formula	symmetry	system	functional	remark	result
acid ionization of [ReO3F(H2O)2] to [ReO3F(OH)]⁻ and H⁺ with loss of H2O in aqueous solution	-	-	LC-ωPBE-D3(BJ)/SMD//B3LYP-D4 with no outer waters and a literature proton hydration energy	the same calculation in ωB97M-V/SMD missed its lab check; the method's mean absolute error on like measurements is 4.1 log units	pK_a at 25 °C -0.4
Si(100)-(2×1), with one OH and one H on each dimer, and every OH on the same side of the row, after replacing 2.5 OH per nm² by Cl	-	removal of one surface atom as SiCl(g), 1.18 nm² cell	RPBE//r2SCAN+rVV10	not checked against measurements; an upper bound	energy of removal at the most favourable site found, using surface ligands where any are needed 5.15 eV
amorphous HfO2 with 6.7 OH/nm²	-	reaction O-H* + Hf(NEtMe)4 → O-Hf(NEtMe)3* + HNEtMe (Hf(NEtMe)4 = tetrakis(ethylmethylamido)hafnium) at a full inhibitor layer of bis(dimethylamino)dimethylsilane (bound by SiMe2(NMe2)2 + H* → SiC4H12N* + C2H7N; 1.7 per nm²), in-plane cell area 1.19 nm², pressure of the gas 10 Pa	transition-state theory on rev-vdW-DF2//r2SCAN+rVV10	not checked against measurements; a surface atom is drawn up, over an unknown barrier; an unconfirmed saddle; one patch of a glass that a learned potential made; with estimated vibrations	log10 of the site-normalized net reaction rate in s⁻¹ at 150 °C, with competing channels neglected -18.1; log10 of the site-normalized net reaction rate in s⁻¹ at 250 °C, with competing channels neglected -15.7; log10 of the site-normalized net reaction rate in s⁻¹ at 350 °C, with competing channels neglected -14.1
a-Si3N4 surface bearing 4.3 NH2 groups and 4.3 NH groups per nm²	-	reaction N-H* + Ti(NMe2)4 → N-Ti(NMe2)3* + HNMe2 (Ti(NMe2)4 = tetrakis(dimethylamido)titanium) at a full inhibitor layer of acetic acid (bound by AcOH + NH2* → C2H3O2* + NH3; 4.3 per nm²), less one molecule per cell,, in-plane cell area 1.16 nm², pressure of the gas 10 Pa	transition-state theory on ωB97M-V//r2SCAN+rVV10	not checked against measurements; from a constrained structure, not a true saddle; its edge-sharing tetrahedra may be unusually reactive; one patch of a glass that a learned potential made; the slab has a lower form; with estimated vibrations	log10 of the site-normalized net reaction rate in s⁻¹ at 150 °C, with competing channels neglected -4.3; log10 of the site-normalized net reaction rate in s⁻¹ at 250 °C, with competing channels neglected -4.3; log10 of the site-normalized net reaction rate in s⁻¹ at 350 °C, with competing channels neglected -4.2
InGaZnO4 (amorphous, bare surface)	-	C atom (bonded to 3 H and C; one of 2 alike) of intact adsorbed Ru(EtCp)2, adsorbate coverage of 0.86 per nm²	PBEsol ΔSCF on r2SCAN+rVV10 geometries	its lab check passed, but had no case like this; one small patch, and a learned potential made the glass; a bond of the surface opens	C 1s BE (vs. E_vac of the adsorbate-free surface, one-point calibration to experiment) 290.92 eV
monoclinic ZrO2	P2_1/c	substitutional silicon on the oxygen site, at the 4e position, surrounded by 3 zirconium and 1 oxygen atoms averaging 2.21 Å away	r2SCAN	-	Bader charge of the Si atom in charge state +6 3.29 e; Bader charge of the Si atom in charge state +4 1.95 e; Bader charge of the Si atom in charge state +2 0.83 e; Bader charge of the Si atom in charge state 0 -0.20 e; Bader charge of the Si atom in charge state -2 -1.26 e
Al2O3	R-3c	corundum phase, [0001] compression, transverse and shear stresses relaxed	r2SCAN	-	deformation energy (12% compressive strain) 188.8 meV/atom; deformation energy (14% compressive strain) 259.7 meV/atom; deformation energy (16% compressive strain) 342.8 meV/atom; deformation energy (18% compressive strain) 438.6 meV/atom; deformation energy (20% compressive strain) 547.7 meV/atom; deformation energy (22% compressive strain) 670.6 meV/atom
clean Co(0001)	-	C atom (in CH3Ga; bonded to 3 H and Ga) of reacted GaMe3 (split into CH3Ga (on Co) and 2 × CH3 (on Co)), adsorbate coverage of 1.19 per nm²	r2SCAN ΔSCF on r2SCAN+rVV10 geometries	its lab check passed, but had no case like this; other products may be lower; the hole is probably overscreened in this small cell	C 1s core-level binding energy relative to E_F (calibrated against one experimental peak) 283.96 eV